Calculated properties

crystal & space group & system & theory & remark & result \\
\hline
zinc-blende InP & - & indium-on-phosphorus antisite (In_P), total magnetic moment 2 μB for q = +2 and 3 μB for q = +1 & hybrid DFT (HSE06) & the spin is unsure & transition level above valence band (+2/+1) 0.21 eV; transition level below conduction band (+2/+1) 1.14 eV \\
ordered GeSe0.75S0.25 & #2 & nitrogen substituting for sulfur (N_S), ordered phase of the alloy & hybrid DFT (HSE06) & a lower state may be missing; not checked against measurements & transition level above valence band (0/-1) 0.14 eV; transition level below conduction band (0/-1) 1.32 eV \\